Calculated properties

SiH3CH3* → SiH2CH3* + H* on a CoSi(100) slab (Co/Si-terminated) with a preadsorbed Cp coverage of 1.9 nm⁻², 1.56 nm² cell by harmonic transition-state theory on rev-vdW-DF2 (remark: this method missed its lab check on clean surfaces' barriers; it may split as it lands) → log10 of the forward rate coefficient in s⁻¹ at 200 °C 11.9, log10 of the forward rate coefficient in s⁻¹ at 300 °C 12.1, log10 of the forward rate coefficient in s⁻¹ at 400 °C 12.2
ReF6 + BCl3 → ReClF5 + BCl2F (gas-phase ligand exchange) by PW6B95-D3(BJ)//ωB97X-D3(BJ) (remark: not checked against measurements; strong spin-orbit coupling is left out) → doublet-path TS enthalpy at 298 K, elementary step 1 of 2, from separated reactants 80.5 kJ mol⁻¹
gaseous BH(NMe3), name: hydrido(trimethylamine)boron by binary-encounter-Bethe (BEB) theory on G0W0 levels//ωB97X-D3(BJ) (remark: not checked against measurements; a ground state's spin is unsure) → electron ionization (EI) cross-section peak energy 68 eV
P (Cmce, No. 64), black-phosphorus-type structure, axes a < c < b, in tension along [100], other stresses relaxed by rev-vdW-DF2 (remark: past the first instability in r2SCAN+rVV10) → true stress in tension at 22.5% strain 17.4 GPa, true stress in tension at 23.6% strain 17.5 GPa, true stress in tension at 25% strain 17.3 GPa, true stress in tension at 27.5% strain 17.2 GPa, true stress in tension at 30% strain 16.8 GPa
reaction Ti(C6H6)* → Ti* + C6H6* on Si/Ti-terminated C54-TiSi2(131) (axes a < b < c) by harmonic transition-state theory on r2SCAN+rVV10//rev-vdW-DF2 (remark: the same calculation in rev-vdW-DF2 missed its lab check on barriers; a much lower path may exist; only an estimate, as no saddle converged) → log10 of the forward rate coefficient in s⁻¹ at 200 °C -5.1, log10 of the forward rate coefficient in s⁻¹ at 300 °C -1.9, log10 of the forward rate coefficient in s⁻¹ at 400 °C 0.4, 300 °C reverse rate constant per site at unit coverages, log10(k/s⁻¹) 8.0
amorphous gallium zinc oxide with an atomic Ga:Zn ratio of 1:2, O atom (neighbours Ga at 1.83 Å (which has 4 O), Zn at 1.84 Å (4 O), Zn at 1.94 Å (5 O)), defect-free, quenched sample 3, 1 eV broadening, energy scale calibrated to ZnO's measured peak by r2SCAN with half a core hole (remark: such values missed their lab check; a learned potential made the glass) → O K-edge absorption onset at a cross section of 0.25 Mb 531.95 eV, intensity-weighted mean energy of the O K-edge absorption (528–548 eV) 539.16 eV, 1st peak energy in O K-XANES (of 2 peaks) 537.2 eV, hν at the 2nd of 2 O K-edge absorption maxima 542.0 eV
Si3N4 on Si(111), Si atom (bonded to 4 N at 1.71 to 1.76 Å; 3.2 Å from the defect's centre; 4.7 Å into the amorphous Si3N4 from the interface) at an N vacancy (charge +1; 3.6 Å into the amorphous Si3N4 from the interface) in a stack by r2SCAN ΔSCF on HSE06 geometries (remark: atoms' shifts narrowly missed their lab check; one small model of the interface; atoms move off their sites; the frozen core made Si's shifts 12% too large in test molecules) → Si 2p binding energy shift with respect to the same atom without the defect 0.55 eV
clean InP(110) slab, S atom (bonded to 2 H, and to In of the surface) of intact adsorbed H2S, coverage 0.68 per nm² by PBEsol ΔSCF on r2SCAN+rVV10 geometries (remark: its lab check passed, but had no case like this) → E_B(S 2p3/2) (adsorbate-free surface E_vac = 0, calibrated to one experimental line) 168.29 eV
wurtzite AlN, iridium at the aluminum position, net spin 1 μB at charge +1 and 2 μB at charge 0 by DFT-r2SCAN (remark: such barriers missed their lab check, and real ones can be far lower) → Marcus barrier for electron capture in charge state +1 2.16 eV, nonradiative hole capture barrier in the Marcus approximation, charge state 0 before capture 0.52 eV
B-Gd co-doped h-BN-like AlN (4.17% B, 4.17% Gd of cation sites), constrained to be planar, stress-free, one quasi-random Al44B2Gd2N48 cell by DFT-PBEsol (remark: not checked against measurements) → energy difference from the wurtzite phase, E − E_wurtzite 236.2 meV per formula unit
polar o-Hf0.5Zr0.5O2 co-doped on the cation sublattice with Al (6.25%) and Ta (6.25%), (001) film at 0% biaxial strain, one quasi-random Hf14Zr14Al2Ta2O64 cell, lowest unconstrained path found for polarization reversal in 32 formula units by r2SCAN+rVV10 → volume per cation site (TS) 33.30 Å^3, computed energy gap (at the transition state) 4.43 eV
HfZrO4 (Pc), C on O's site, on the O site with 2 Hf + 2 Zr neighbours at a mean 2.19 Å, net spin 1 μB at charge +5 and 0 μB at charge +4 by HSE06 + one-dimensional multiphonon theory (remark: it has rearranged away from the named sites; one charge is never the lowest (negative U); an unsure charge correction; a lower structure may be missing; the host also self-traps holes; the repulsion is overstated; such values missed their lab check badly, and real capture can be far faster) → direct multiphonon hole capture cross-section at 300 K, charge state +4 7.1e-21 cm², direct multiphonon hole capture cross-section at 150 K, charge state +4 1.1e-22 cm², direct multiphonon hole capture cross-section at 450 K, charge state +4 4.8e-20 cm², C_p (300 K, direct multiphonon capture, defect charge q = +4 before capture) 5.3e-14 cm³/s, local Arrhenius activation energy of the cross-section for capturing a hole at charge +4, near 300 K 0.13 eV
the reaction ZrCp2Cl2(g) + 2 SiH4(g) → ZrSi2(s) + 2 CpH(g) + 2 H2(g) + 2 HCl(g) by RPBE//rev-vdW-DF2 (remark: this method missed its lab check, putting depositions too far uphill) → electronic energy of reaction 2.83 eV, Δ_rG at 200 °C, p_i = 1 bar for every gas 0.91 eV, Δ_rG at 300 °C, p_i = 1 bar for every gas 0.52 eV, Δ_rG at 400 °C, p_i = 1 bar for every gas 0.13 eV
OH/NH-terminated β-Si3N4(0001) (6.0 OH nm⁻², 6.0 NH nm⁻²), gain peak (mostly the O-H stretch of hydrogen-bonded OH bonded to Si) in the infrared difference spectrum (after less before, reacting groups only, field normal to the surface, 20 cm-1 line width) of the step O-H* + Hf(NMe2)4 → O-Hf(NMe2)3* + HNMe2, 1.5 nm² cell by r2SCAN+rVV10 (remark: such values missed their lab check in r2SCAN+rVV10; the product may have lower forms) → wave number (harmonic) 3471 cm⁻¹
isolated neutral Sc–La diatomic system, lowest electronic state found, head-on collision, by centre-of-mass energy by scalar-relativistic CCSD(T) (remark: not checked against measurements) → distance of closest approach at 3000 eV 0.4292 angstrom
adsorbed AlHF on Pt(111) by rev-vdW-DF2 (remark: some starts fell apart, so it may be short-lived) → shortest Al–Pt bond length between adsorbate and surface 2.51 angstrom, internal Al-F bond length of the adsorbate 1.68 angstrom, internal Al-H bond length of the adsorbate 1.59 angstrom